{"compound": "α-cristobalite SiO2(101) with 4.9 single silanols per nm²", "system": "gain peak (mostly the O-H stretch of OH bonded to Si; the higher in wavenumber of 2 such) in the infrared difference spectrum (after less before, reacting groups only, field normal to the surface, 20 cm-1 line width) of the step O-SiMe3* + Al2Me6 → O-Al2Me5* + SiMe4 (earlier: SiMe3(NMe2) binds at O-H and loses NMe2 as HNMe2), 1.6 nm² cell", "method": "r²SCAN+rVV10", "remark": "not checked against measurements; the product may have lower forms", "infrared intensity gained (per cell, as that of one line of the same height) [km/mol]": 34}